Simulation summary

[r2SCAN+D3(BJ)-ATM] Cd2KF5 (1 0 0) (#71), 5.2 Å film: VBM depth below vacuum = 7.08 eV
[r2SCAN+rVV10] Pt4Ni3 (R3), neutral Pt-on-Ni antisite, 28-atom cell: near-Fermi-level density of states (DOS, window half-width ≈ 0.4 eV) = 1.028 states/eV per atom, spin polarization around the Fermi energy = -49.75 %, total spin moment ms of the cell = 16.16 μ_B, max. atomic spin moment ms = 1.019 μ_B